DFT results

Formula, Symmetry, Theory, Remark, Net magnetic moment [μB/atom]
Y6BeSe5, C2/m, r2SCAN, -, 0.0
Fe2CuLi3O6, C2/m, r2SCAN+U, -, 0.0
SnCdCu2SeS3, Cm, r2SCANh, -, 0.0
MoLuSi, Pnma, r2SCAN, -, 0.0
HgAg2GeTeS3, Cm, r2SCANh, -, 0.0
Y3Ge4, Cmcm, r2SCAN, -, 0.0
PtYSi, Pnma, r2SCAN, -, 0.0
C14 Laves phase CaLi2, -, vdW-DF-cx, -, 0.0
CuGeAsS, R3m, r2SCAN+rVV10, -, 0.0
Lu2BaO4, Pnma, r2SCAN, -, 0.0
Ag3PSe4, I-42m, r2SCAN+rVV10, -, 0.0
Na2Sn3O7, Pnma, HSE06, -, 0.0
BaZnCl4, I41/a, r2SCAN+rVV10, -, 0.0
chalcopyrite zinc germanium phosphide, -, r2SCANh, -, 0.0
SnCdAg2Te3S, P1, r2SCAN, -, 0.0
cadmium sulphate (CdSO4), Cmcm, HSE06, -, 0.0
Ag5SbS4, Cc, r2SCAN+rVV10, -, 0.0
WTa5, C2/m, r2SCAN, -, 0.0
Ba2CaRhV2F14, C2/c, r2SCAN+U, the magnetic order is undecided, 0.2
PdMn5S8, F-43m, r2SCANh, the magnetic order is undecided, 0.6
GdCa4Se5, I4/mmm, r2SCAN, -, 0.0
PtIn6Ge2O9, Fm-3m, r2SCAN, -, 0.0
Na2W2O7, P-1, r2SCAN+rVV10, -, 0.0
InCuSeS, I212121, HSE06, -, 0.0
BeZnO2, Pna21, r2SCAN, -, 0.0
Pd6LiTe, Fm-3m, r2SCAN, -, 0.0
Pb4KSe5, C2/m, r2SCAN, -, 0.0
Mg2AsN3, Cmc21, r2SCAN, -, 0.0
AlCdSbTe, Pca21, r2SCAN, -, 0.0
PdPr2Si3, P6/mmm, r2SCAN, 4f moments left out, 0.0
Ni9Mn2Nb, P4/mmm, r2SCAN, the magnetic order is undecided, 0.9
Zr3Rh3In, Cmcm, r2SCAN, -, 0.0